Simulation summary

| Formula | Space group | Method | Refractive index n | Birefringence magnitude | measured |
|---|---|---|---|---|---|
| NbOI2 | C2 | r2SCAN, of the electrons alone | 2.491 | 0.694 | - |
| BiAsO4 (bismuth arsenate) | I4_1/amd | r2SCAN, of the electrons alone, at long wavelengths | 2.099 | 0.125 | BiAsO4 (β, I41/a): refractive index 2.2 (at 589 nm, only one index listed) |
| SmBiV2O8 | I-4m2 | r2SCAN, of the electrons alone, at long wavelengths | 2.152 | 0.264 | - |
| NaOH (sodium hydroxide) | Imm2 | r2SCAN, of the electrons alone, at long wavelengths | 1.510 | 0.031 | NaOH (orthorhombic, Cmcm): refractive index 1.472 (at 589 nm, greatest principal value) |
| lithium niobate-type magnesium titanate | - | r2SCAN, of the electrons alone, at long wavelengths | 2.166 | 0.113 | MgTiO3 (geikielite (hexagonal), R-3): refractive index 2.19 (mean index) |
| TiO2 (titanium dioxide) | P2/m | r2SCAN, of the electrons alone, at long wavelengths | 2.524 | 0.312 | TiO2 (phase not stated): refractive index 2.71 (average index), size of the birefringence 0.287 (single crystal) |
| Bi2Si3O6(BO3)2 | I2_13 | r2SCAN, of the electrons alone, at long wavelengths | 1.733 | 0.000 | - |
| KNaAl2O4 | I-4 | r2SCAN, of the electrons alone, at long wavelengths | 1.600 | 0.005 | - |
| jadeite (NaAlSi2O6) | C2/c | r2SCAN, of the electrons alone, at long wavelengths | 1.652 | 0.015 | refractive index 1.67 (jadeite, at 589 nm, birefringent, single value), size of the birefringence 0.02 (jadeite, single crystal, at 589 nm) |
| LaTaON2 (lanthanum tantalum oxynitride) | I2_12_12_1 | r2SCAN, of the electrons alone, at long wavelengths | 3.062 | 0.299 | - |
| CsCaCoH6 | F-43m | r2SCAN, of the electrons alone, at long wavelengths | 1.894 | 0.000 | - |
| KBiS2 | R-3m | r2SCAN, of the electrons alone, at long wavelengths | 2.628 | 0.765 | - |
| RhPS | Pca21 | r2SCAN, of the electrons alone | 3.900 | 0.018 | - |
| In3Te4Cl | Cm | r2SCAN, of the electrons alone, at long wavelengths | 2.693 | 0.172 | - |
| PbB2O4 (lead metaborate) | R-3 | r2SCAN, of the electrons alone, at long wavelengths | 1.843 | 0.123 | - |
| Li3TiSbO6 | C2 | r2SCAN, of the electrons alone, at long wavelengths | 1.949 | 0.323 | - |